DFT results

* cubic BN (F-43m) with C on 1.56% of the B sites (1.3×10²¹ cm⁻³), periodic array of neutral dopants, at the undoped r2SCAN lattice, site symmetry 3m, no spin-orbit coupling: LAK on r2SCAN geometries (remark: not checked against measurements) share of the conduction band edge on C 5.1 %, spin splitting of the conduction band edge (minority minus majority) -0.145 eV
* gallium monoarsenide (GaAs), complex of B incorporated on the Ga sublattice and a vacant As site, charge 0, spin 1/2, about Cs symmetry, nucleus: As with 4 Ga at 2.44 to 2.50 Å, 6.59 Å from the atom with the most spin, mean of 2 alike: PBEsol on HSE06 geometries (remark: this charge is never the stable one) quadrupole coupling eQVzz/h of ⁷⁵As -22.3 MHz, net spin on the atom (in its Voronoi cell) 0.007 electrons
* YAG (Y3Al5O12) (Ia-3d), K on Al's site, on the 16a site with 6 O neighbours at a mean 1.92 Å: DD-RSH-CAM (remark: a lower state may be missing; a further charge may be stable) lowest stable charge -2 e
* CH$_{3}$C(CH$_{2}$)NH$_{2}$* → CH$_{2}$C(CH$_{2}$)NH$_{2}$* + H* on Al/Cu-terminated η2-CuAl(001) (axes b < c < a): harmonic transition-state theory on r2SCAN+rVV10//rev-vdW-DF2 (remark: the same calculation in rev-vdW-DF2 missed its lab check on barriers) log10 of the forward rate constant in s⁻¹ (200 °C) 1.4, log10 of the forward rate constant in s⁻¹ (300 °C) 3.6, log10 of the forward rate constant in s⁻¹ (400 °C) 5.1, log10 of the backward rate constant in s⁻¹ (300 °C, per site at unit coverages) 4.1, log10 of the reaction probability per collision from the gas (300 °C) 0.0